Calculated properties

Within optB88-vdW, the (110) NaCaP surface [F-43m, cubic] (14.2 Å slab) is found to have an electron affinity of 2.75 eV.
A slab cut parallel to the (110) plane of Na2LiCoH6 (thickness: approx. 7 Å) was studied in DFT-PBEsol, where its electron affinity equals 2.77 eV.
Within EV93, the (010) ordered AlP0.8Sb0.2 surface [Cm, monoclinic] (5.9 Å slab) is found to have an electron affinity of 4.71 eV.
Within r2SCAN+D3(BJ)-ATM, the (11-20) potassium hexafluoroarsenate surface [R-3m, rhombohedral] (7.5 Å slab) is found to have an electron affinity of 3.36 eV.